| Crystal | Case | Functional | Remark | ε_vert(-1 → 0) − E_VBM(monolayer WSe₂) [eV] | Reorganisation energy released in charge state 0 after vertical charge transition from -1 [eV] | 1D configuration coordinate offset ΔQ, charge states 0/-1 [amu^½ Å] |
|---|---|---|---|---|---|---|
| W on Hf's site near the interface of amorphous HfO2 on monolayer WSe2 | 2.7 Å into the amorphous HfO2 from interface 1, at a site bonded to 7 O | HSE06+D3(BJ) | one site in one model; one charge is only metastable; the glass itself may hold the carrier; includes a wider rearrangement of the stack; not converged with the cell's size; this method missed its lab check; includes rebonding | 0.81 | 1.29 | 21.7 |